A Si vacancy in C54-TiSi2 was studied in r2SCAN (remark: not checked against measurements), where its relaxation volume equals -0.4 Å³, its dE_f/dε for biaxial strain in the (001) plane, tension positive equals 14 meV/% and its strain coefficient of the formation energy for uniaxial stress along [100], tension positive equals -4 meV/%.
A complex of a Ga vacancy and an interstitial H atom in wurtzite GaN (lowest-energy structure taken separately for each charge) was studied in HSE06 (remark: not checked against measurements), where its relaxation volume ΔV_rel of the -2 charge state, Fermi energy at the valence band edge equals 2.5 Å³, its defect relaxation volume in charge state -2 at E_F = E_CBM equals -9.7 Å³, its strain derivative of the defect formation energy, dE_f/dε, for biaxial tension in the (001) plane, q = -2, E_F at the VBM equals 1 meV/%, its dE_f/dε for uniaxial stress ∥ [100] (ε > 0 in tension, q = -2, E_F = E_VBM, min. over orientations) equals -12 meV/% and its max ∂E_form/∂ε for [100] uniaxial stress, tension positive, maximum taken over orientations, charge state q = -2, ε_F = VBM equals 6 meV/%.
Ir on Si's site in α-quartz SiO2 (P3221) (in its lowest form at each charge) was studied in DD-r2SCAN (remark: not checked against measurements), where its relaxation volume ΔV_rel of the -1 charge state, Fermi energy at the valence band edge equals 12.9 Å³ and its defect relaxation volume in charge state -1 at E_F = E_CBM equals -7.8 Å³.
A Si-vacancy complex in Al (No. 225) (most stable configuration on the diffusion path) was studied in PBEsol (remark: a rival form or path lies close; this method missed its lab check), where its relaxation volume equals -7.9 Å³.